| Formula | Method | Remark | Result |
|---|---|---|---|
| (112) slab of tetragonal MoSi2 with one Pd atom substituted at the Mo site 1.1 Å below its Si-terminated surface | rev-vdW-DF2 | metastable, as a structure with a displaced host atom lies lower | height of Pd above the clean surface's top atoms -1.30 Å; displacement of Pd from the lattice site 0.16 Å; distance from Pd to the nearest Si 2.52 Å; Bader charge of Pd -0.72 e; largest displacement of a host atom 0.33 Å |
| Pd substituting for one Al atom at a depth of 2.5 Å in Al/Sc-terminated Al3Sc(111) | rev-vdW-DF2 | - | height of Pd above the clean surface's top atoms -2.54 Å; displacement of Pd from the lattice site 0.08 Å; distance from Pd to the nearest Al 2.81 Å; distance from Pd to the nearest Sc 2.93 Å; Bader charge of Pd -1.68 e; largest displacement of a host atom 0.13 Å |